First-principles data

[r2SCAN] Cu₂PPt₂ (Ccc2, No. 37): unscreened plasma energy of free electrons = 3.35 eV, least unscreened plasma energy over polarisations = 2.95 eV, lowest plasmon = 16.55 eV, sunlight absorbed by an opaque piece = 49 %, daylight through a 10 nm film = 24 %, width of hyperbolic range = 0.00 eV
[r2SCAN] GaPdSc (P6₃/mmc, No. 194): unscreened plasma energy of free electrons = 5.17 eV, least unscreened plasma energy over polarisations = 4.55 eV, lowest plasmon = 13.47 eV, plasmonic quality −ε1/ε2 at 633 nm = 0.14, sunlight absorbed by an opaque piece = 43 %, daylight through a 10 nm film = 33 %
[r2SCAN] GeLaPPd₂ (I4mm, No. 107): unscreened plasma energy of free electrons = 4.57 eV, least unscreened plasma energy over polarisations = 4.16 eV, lowest plasmon = 14.49 eV, sunlight absorbed by an opaque piece = 49 %, daylight through a 10 nm film = 32 %, width of hyperbolic range = 0.00 eV
[r2SCAN] Cu₃O₄Si (I4̄2m, No. 121): unscreened plasma energy of free electrons = 0.96 eV, least unscreened plasma energy over polarisations = 0.72 eV, sunlight absorbed by an opaque piece = 84 %, daylight through a 10 nm film = 91 %, mean interband ε2 from 800 to 2500 nm = 3.7
[r2SCAN] Ag₆AuIn₂ (C2/m, No. 12): unscreened plasma energy of free electrons = 7.68 eV, least unscreened plasma energy over polarisations = 7.22 eV, plasmonic quality −ε1/ε2 at 633 nm = 1.5, sunlight absorbed by an opaque piece = 17 %, daylight through a 10 nm film = 32 %, width of hyperbolic range = 0.00 eV
[r2SCAN] Ga₂Mg₃Sn₂ (C2/m, No. 12): unscreened plasma energy of free electrons = 4.76 eV, least unscreened plasma energy over polarisations = 3.83 eV, lowest plasmon = 13.07 eV, sunlight absorbed by an opaque piece = 41 %, daylight through a 10 nm film = 13 %, width of hyperbolic range = 0.00 eV
[r2SCAN] Al₂La (P6/mmm, No. 191): unscreened plasma energy of free electrons = 3.72 eV, least unscreened plasma energy over polarisations = 3.04 eV, lowest plasmon = 12.45 eV, sunlight absorbed by an opaque piece = 50 %, daylight through a 10 nm film = 27 %, width of hyperbolic range = 0.00 eV
[r2SCAN] AgGa₈Zn₆ (R3̄, No. 148): unscreened plasma energy of free electrons = 6.38 eV, least unscreened plasma energy over polarisations = 6.32 eV, lowest plasmon = 13.30 eV, plasmonic quality −ε1/ε2 at 633 nm = 0.98, sunlight absorbed by an opaque piece = 18 %, daylight through a 10 nm film = 9 %